{"compound": "AgYSi", "space_group": "#194", "method": "HISS", "cell volume per atom [Å³ per atom]": 20.7}
{"compound": "InSH", "space_group": "#6", "method": "rev-vdW-DF2", "E_f [eV atom⁻¹]": -0.39}